Simulation summary

compound	space group	method	net magnetic moment [μB/atom]
barium rhodium hydride (BaRh2H7)	No. 65	r2SCAN	0.00